When holes in T-YTaO4 in I41/a is calculated with r2SCAN with spin–orbit coupling, the S at carrier concentration 1e+18 cm⁻³ and T = 300 K is 732 uV/K, the S at carrier concentration 1e+19 cm⁻³ and T = 300 K is 534 uV/K, the S at carrier concentration 1e+20 cm⁻³ and T = 300 K is 339 uV/K and the S at carrier concentration 1e+21 cm⁻³ and T = 300 K is 159 uV/K. We ran r2SCAN on MnRhTiSe4 in No. 8 and found that its formation enthalpy is -0.91 eV per atom.